[r²SCAN] Cu2YSrO5 (P4/mmm): mean Bader basin volume (Sr) = 16.5 Å³, mean Bader basin volume (Y) = 11.8 Å³, mean Bader basin volume (Cu) = 8.8 Å³, mean Bader basin volume (O) = 12.2 Å³
[r²SCAN] SnRu2Y5 (I4/mcm): volume = 25.4 Å³/atom
[r²SCAN] Y3Mg4 (I4/mmm): bulk modulus = 40 GPa
[r²SCAN] CsAu(SeO4)2 (C2/m): gap slope with pressure = 11.5 meV/GPa, calculated gap slope with log volume = -0.21 eV, calculated least direct gap slope with log volume = -0.23 eV, hydrostatic bulk modulus = 18.4 GPa